Simulation summary

We ran GGA-PBEsol on SnSi$_{5}$C$_{6}$ (P3m1) and found that its calculated largest E$_{g}$ near the Fermi energy is 0.843 eV and its calculated energy gap between occupied and unoccupied states is 0.843 eV.
Experiment gives undoped MoO3 (Pnma) a band gap of 2.9 eV (direct). When a niobium-for-molybdenum substitution (Nb$_{\mathrm{Mo}}$) in ε-MoO$_{3}$ (1 in 8) is calculated with LDA+U, the calculated largest E$_{g}$ near the Fermi energy is 1.208 eV and the calculated energy gap between occupied and unoccupied states is 0.000 eV.
When undoped SnO2 (phase not stated) is measured, the band gap is 3.6 eV (macroscopic bulk). We ran GGA-PBEsol on the neutral lithium interstitial (Li$_{\mathrm{i}}$) in SnO$_{2}$ (tin oxide) (I4/m) (36-atom cell) and found that its calculated largest E$_{g}$ near the Fermi energy is 1.837 eV and its calculated energy gap between occupied and unoccupied states is 0.000 eV.
We ran SCAN on ordered In$_{0.375}$Ga$_{0.625}$As (Amm2) and found that its calculated largest E$_{g}$ near the Fermi energy is 0.382 eV and its calculated energy gap between occupied and unoccupied states is 0.382 eV.